Calculated properties

| Crystal | Case | Theory | Remark | Excess energy over a mechanical mixture of 0.625 perovskite SrTiO3 and 0.375 perovskite CaTiO3 [meV per formula unit] |
|---|---|---|---|---|
| perovskite cell of 8 SrTiO3 units with 3 of its strontium atoms replaced by calcium | one special quasirandom structure, stress-free | DFT-LDA | not checked against measurements; the perovskite cell's tilts and polarity may come from its cation order | 68.9 |